First-principles data

Ge2Sc2Se2Te3 [Cm, #8], (010) slab, slab thickness = 8.5 Å
functional: DFT-PBEsol
IP: 4.74 eV

GaBP2 [P3m1, #156], (11-20) slab, slab thickness = 3.5 Å
functional: DFT-PBEsol
IP: 5.59 eV

Mo2SSe2Te [P21/m], sheet, 2 layers
functional: DFT-PBE
IP: 5.18 eV

ZrSn2S6, neutral Sn vacancy in a sheet, 27-atom cell
functional: DFT-PBE
remark: doubtful
IP: 6.23 eV

InGaO3 [R-3, #148], (0001) slab, slab thickness = 14.1 Å
functional: DFT (LDA)
IP: 6.65 eV

Hf2ZrS3Se3 [Cm, #8], 2D sheet, 1-layer-thick film
functional: HSE06@PBE
IP: 6.21 eV

ScSbSTe2, 2D sheet
functional: DFT-PBEsol
remark: doubtful
IP: 4.14 eV

molybdenum trioxide-II [P21/m, #11], 2D sheet, 1-layer-thick film
functional: HSE06@PBE
IP: 9.57 eV
experimental value: MoO3 (Pnma): ionisation energy 9.5 eV

TiPt2S2Se4, 2D sheet
functional: DFT-r2SCAN
remark: doubtful
IP: 5.80 eV

wurtzite aluminum phosphide, (11-20) slab, slab thickness = 15.5 Å
functional: DFT-PBE
IP: 5.70 eV

WTeS [C2/m, #12], 2D sheet, 2 monolayers
functional: rev-vdW-DF2
IP: 4.86 eV

SnSiO4 [P-421m, #113], (100) slab, slab thickness = 8.9 Å
functional: DFT-PBE
IP: 7.37 eV